Within ωB97M-V//r²SCAN+rVV10, SiH2Cl2 adsorbed on bare α-Al2O3(0001) (coverage 0.73 per nm², intact) (remark: not checked against measurements; at best metastable, as a reacted form is lower in r2SCAN+rVV10) is found to have an Ead (negative values indicate attraction to the surface) of -0.94 eV.
BuOH adsorbed on dried amorphous SiO2, with strained, exposed Si and 1.4 free OH per nm² (coverage 0.69 per nm², intact) was studied in rev-vdW-DF2//r²SCAN+rVV10 (remark: the same calculation in r2SCAN+rVV10 missed its lab check; one small patch, and a learned potential made the glass; the surface is metastable, as it has a lower form), where its Ead (negative values indicate attraction to the surface) equals -1.49 eV.
CH3CHCHCCH on the (321) surface of molybdenum was studied in optB88-vdW//rev-vdW-DF2 (remark: the same calculation in rev-vdW-DF2 missed its lab check), where its adsorption energy, with more negative values meaning stronger binding equals -4.34 eV and its formation energy (reference species: CH4(g), H2(g)) equals 2.90 eV.
Within rev-vdW-DF2//r²SCAN+rVV10, HfCl4-adsorbed slab of hydroxylated β-Ga2O3(010) with 5.8 terminal OH and 5.8 bridging OH per nm² (coverage 0.73 per nm², intact) (remark: not checked against measurements) is found to have an Ead (negative values indicate attraction to the surface) of -2.13 eV.